Calculated properties

When Hf3 O8 Zr1 [P-4m2, tetragonal] is calculated with DFT (LDA), the atomic volume is 11 Å³/atom. When Pb4CdSe3Te2 [Cm] is calculated with GFN1-xTB (tight binding), the atomic volume is 27 Å³/atom. We ran DFT (PBE) on B4 Co1 Cr1 Ni2 [Pm, monoclinic] (+1.5% biaxial strain in the (001) plane) and found that its atomic volume is 8 Å³/atom. We ran MACE-MPA-0 (machine-learned potential) on KFe2BiAs [I4mm] (+1.5% biaxial strain in the (100) plane) and found that its atomic volume is 23 Å³/atom.